Computed values

compound & symmetry & system & method & remark & result \\
\hline
GeSe & - & two-dimensional crystal, +3% biaxial strain in its plane & AM05 & - & lowest optical phonon at the zone centre (negative if imaginary) 71.53 cm⁻¹ \\
ordered Sn0.5Ge0.5O & P4/nmm, tetragonal & -3% biaxial strain in the (001) plane & rev-vdW-DF2 & - & energy relative to the unstrained cell 19.71 meV/atom; mean in-plane stress, positive in tension -6.674 GPa \\
Al3NAs2 & I-4m2 & - & r2SCAN & - & shear modulus (Hill average) 55.85 GPa; Young's modulus (Hill average) 141.4 GPa; elastic constant C11 195.1 GPa; elastic constant C12 50.43 GPa; elastic constant C13 74.35 GPa \\
ordered In0.5Al0.5Sb & P3m1, trigonal & +1.8% shear strain between [11-20] and [0001] & PBEsol & without LO-TO splitting & highest zone-center phonon frequency 304 cm-1 \\
In3Al3P3Sb2As & P1, triclinic & - & PET-MAD-S 1.6 (machine-learned potential) & - & bulk modulus 59 GPa \\
ErHf2Zr & Pmm2, orthorhombic & - & PBEsol & - & density of states within about 0.2 eV of the Fermi level 1.904 states/eV per atom; mean Fermi velocity 1.231 10⁵ m/s; spin polarisation near the Fermi level -44.67 %; largest spin moment on one atom 2.522 μB \\
Ta3Zr2NbN3 & Cm, monoclinic & +1% biaxial strain in the (001) plane & PBEsol & - & volume 14.0 Å³/atom \\
ordered W0.5Mo0.5Te2 & P-6m2, hexagonal & - & rev-vdW-DF2 & - & bulk modulus 40 GPa \\